{"formula": "Zn at the (10-13)[1-210] symmetric tilt grain boundary in hcp Ru", "case": "substituting for Ru, 4.5 solute atoms per nm²", "xc": "DFT-r2SCAN", "minimum Zn-Ru distance [Å]": 2.51, "d_min(Zn-Zn) [Å]": 2.70, "Bader charge of the Zn solute [e]": 0.27, "change in grain boundary normal expansion with respect to the clean boundary [Å]": -0.02}